Simulation summary

ordered InAs0.6Sb0.4 [C2/m, monoclinic], H_i^0, 30-atom cell; r2SCAN; electronic DOS in a window of about ±0.4 eV centered on the Fermi energy: 0.449 states/eV per atom
La2Rh4AgSb3 [P-4m2, tetragonal], Ba_La, 1 in 8; r²SCAN+rVV10; electronic DOS in a window of about ±0.4 eV centered on the Fermi energy: 0.584 states/eV per atom
TiMo5Al2 [P-4m2, tetragonal], V_Ti^0, 32-atom cell; r2SCAN; electronic DOS in a window of about ±0.4 eV centered on the Fermi energy: 0.639 states/eV per atom
In4BiTe3 [I4/mmm, tetragonal], Te_Bi^0, 32-atom cell; HISS; electronic DOS in a window of about ±0.4 eV centered on the Fermi energy: 0.329 states/eV per atom
PtPd2Ni5 [Pmm2, orthorhombic], V_Ni^0 (site 4 of 5), 32-atom cell; r2SCAN (remark: doubtful: the cells may be in different spin or electronic states, so their differences needn't come from the stated change); electronic DOS in a window of about ±0.4 eV centered on the Fermi energy: 1.061 states/eV per atom; spin polarization near the Fermi level: -68.80 %; total spin magnetic moment of the cell: 20.1 μ_B
HfMnPd14 [P4/mmm, tetragonal], Mn_Pd^0 (site 2 of 5), 32-atom cell; SOGGA; electronic DOS in a window of about ±0.4 eV centered on the Fermi energy: 1.172 states/eV per atom; spin polarization near the Fermi level: 2.38 %; total spin magnetic moment of the cell: 8.989 μ_B; max. atomic spin moment m_s: 3.816 μ_B
CuMnNiGeO6 [R3, rhombohedral]; optPBE-vdW (remark: not the ground state); electronic DOS in a window of about ±0.4 eV centered on the Fermi energy: 0.537 states/eV per atom; spin polarization near the Fermi level: 19.00 %; max. atomic spin moment m_s: 2.613 μ_B
MgZrPdAg [F-43m, cubic], Ag_Zr^0, 32-atom cell; r²SCAN+D3(BJ); electronic DOS in a window of about ±0.4 eV centered on the Fermi energy: 0.592 states/eV per atom
Mg4IrCu [P4/mmm, tetragonal], Mg_Cu^0, 24-atom cell; optPBE-vdW; electronic DOS in a window of about ±0.4 eV centered on the Fermi energy: 0.298 states/eV per atom
ordered Cs0.5Rb1.5KAs [P3m1, trigonal], Sr_Cs, 1 in 4; PBEsol; electronic DOS in a window of about ±0.4 eV centered on the Fermi energy: 0.182 states/eV per atom
PdAg2GaF6 [P-1, triclinic], Pd_Ag^0, 30-atom cell; rev-vdW-DF2 (remark: doubtful: the average over energy may be far from the value at the Fermi level itself, and can even change the other way); electronic DOS in a window of about ±0.4 eV centered on the Fermi energy: 0.444 states/eV per atom
LaScCo2GeSi [Imm2, orthorhombic]; LDA; electronic DOS in a window of about ±0.4 eV centered on the Fermi energy: 0.706 states/eV per atom